At the HSE06 on r2SCAN geometries level, an In atom (neighbours O at 2.05, 2.07, 2.18 and 2.29 Å; nearest metal Zn at 3.18 Å; 2.23 Å from the defect) with the most spin in its sphere at an O vacancy with one H 3.4 Å away (charge 0; as H on metal; the missing O was bonded to 2 In and 2 Ga; the metals nearest to the vacant site are In at 2.2 Å, In at 2.3 Å, Zn at 2.4 Å, In at 2.7 Å and Ga at 3.2 Å) in amorphous In-Ga-Zn oxide (In:Ga:Zn = 2:3:1) (remark: a learned potential made the glass; this form is never the stable one in HSE06) shows a site-projected s spin magnetisation (PAW sphere) of 0.094 electrons, an α minus β p-electron population in the atom's PAW sphere of 0.049 electrons and an atomic d spin population ρd within the PAW radius of 0.003 electrons.

According to LAK on r2SCAN geometries, a Ga atom (neighbours O at 1.79, 1.87 and 1.96 Å; nearest metal Zn at 2.92 Å; 3.05 Å from the defect) with the most spin in its sphere at an O vacancy holding one H (charge 0; as H on metal; the missing O was bonded to 3 In and 1 Zn; nearest metals Zn at 1.8 Å, In at 2.2 Å, In at 2.4 Å, In at 2.6 Å and Zn at 3.0 Å) in amorphous InGaZnO4 (remark: a learned potential made the glass; it may ionize in a larger cell; this form is never the stable one in HSE06) has a site-projected s spin magnetisation (PAW sphere) of 0.138 electrons, an α minus β p-electron population in the atom's PAW sphere of 0.110 electrons and an atomic d spin population ρd within the PAW radius of 0.004 electrons.